- anti-ThCr2Si2-type BiLa2O2: DFT-r2SCAN density of electronic states at ε_F 0.15 per eV per atom
- Fe5Ge2 in C2/m: DFT-r2SCAN density of electronic states at ε_F 0.52 per eV per atom